[RPBE//rev-vdW-DF2] CH3CH2I* → CH2CH2I* + H* step on the (0001) facet of Ru precovered with 2.9 TMM per nm², 1.02 nm² cell, tmm: trimethylenemethane (remark: further bonds break past the saddle; the reactant is unbound in this method, so this means little): ETS − EIS, with the adsorbed reactant as initial state = 2.35 eV